First-principles data

PBEsol on HSE06 geometries predicts that substitutional Au adjacent to substitutional In in Si (charge +1, spin 1/2, about Cs symmetry, nucleus: Si with 4 Si at 2.33 to 2.36 Å, 6.19 Å from the atom with the most spin, mean of 2 alike) (remark: the isotropic part lacks core polarization) has an isotropic HFCC of ²⁹Si of -6.21 MHz and an axial spin-dipolar term b of the ²⁹Si A-tensor (A∥ = a$_{iso}$ + 2b) of -3.29 MHz.

PBEsol on HSE06 geometries gives Si on the C site adjacent to Ti at the Si position in 4H-SiC (P6$_3$mc) (4H polytype, charge +1, spin 1/2, on the quasi-cubic site of C and the quasi-cubic site of Si, about C3v symmetry, nucleus: Si with 4 C at 1.89 to 1.90 Å, 3.36 Å from the atom with the most spin) (remark: the isotropic part lacks core polarization) an isotropic HFCC of ²⁹Si of -15.0 MHz and an axial spin-dipolar term b of the ²⁹Si A-tensor (A∥ = a$_{iso}$ + 2b) of -0.28 MHz.